DFT results

| formula | symmetry | case | theory | DOS within ~0.4 eV of EF [states/eV per atom] |
|---|---|---|---|---|
| AuRu2Nb2 | P4/mbm, No. 127 | - | r²SCAN+SOC | 0.602 |
| theta-Ga2Cu | - | Zn dopant on a Cu site, 1 in 8 | WC | 0.266 |